Formula, Space group, System, Functional, net magnetic moment μ [μB per atom]
GdCdAsO, No. 129, -, DFT-r2SCAN, 1.75
C15 NpIr2, -, -, DFT-PBEsol, 1.09
Pt3Ni, No. 123, -0.8% uniaxial deformation along [001], WC, 0.32
nickel(II) molybdate, No. 63, parallel spins, DFT-HSE06, 0.33